Within rev-vdW-DF2, Ti(CH3NCH2)(N(CH3)2)3 adsorbed on Si-terminated TiSi(210) (axes b < c < a) is found to have a longest Ti-N bond length within the adsorbate of 2.19 Å and a longest C-N bond length within the adsorbate of 1.48 Å. Ti(CH3NCH2)(N(CH3)2)Cl2 adsorbed on Si/Ti-terminated C54-TiSi2(131) (axes a < b < c) was studied in rev-vdW-DF2, where its longest Ti-N bond length within the adsorbate equals 2.21 Å, its longest C-N bond length within the adsorbate equals 1.48 Å and its longest Ti-Cl bond length within the adsorbate equals 2.45 Å. Ti(N(CH3)2)3Cp adsorbed on N/Ti-terminated TiN(100) was studied in rev-vdW-DF2, where its longest Ti-N bond length within the adsorbate equals 1.97 Å, its longest C-N bond length within the adsorbate equals 1.46 Å, its longest Ti-C bond length within the adsorbate equals 2.44 Å and its longest C-C bond length within the adsorbate equals 1.42 Å. Within rev-vdW-DF2, Ti(CH3NCH2)(N(CH3)2)3 adsorbed on Al-terminated γ-TiAl(110) is found to have a longest Ti-N bond length within the adsorbate of 2.39 Å, a longest C-N bond length within the adsorbate of 1.48 Å and a Ti-C bond length within the adsorbate of 2.56 Å. Ti(N(CH3)2)2 adsorbed on Si/Ti-terminated Ti5Si3(0001) was studied in rev-vdW-DF2 (remark: the program warned about an electronic state), where its longest Ti-N bond length within the adsorbate equals 2.13 Å and its longest C-N bond length within the adsorbate equals 1.48 Å.